{"formula": "α-cristobalite SiO2(101) with 4.9 single silanols per nm²", "case": "loss peak (mostly the O-H stretch of hydrogen-bonded OH bonded to Si) in the infrared difference spectrum (after less before, reacting groups only, field normal to the surface, 20 cm-1 line width) of the step Al-O-H* + Hf(NMe2)4 → Al-O-Hf(NMe2)3* + HNMe2 (earlier: AlMe3 monomer binds at O-H and loses Me as CH4, then H2O replaces the grafted group's Me with OH, releasing CH4 (twice)), 1.6 nm² cell", "xc": "r2SCAN+rVV10", "remark": "not checked against measurements; the product may have lower forms", "IR band strength lost per cell, taken as that of one line with the same peak amplitude [km/mol]": 250}